First-principles data

InP: InP with 1 P, 1 Si, 1 Zn and 1 H added, and 2 In removed, structure af2189
functional: DFT (r2SCAN)
energy change from the start: -0.61 eV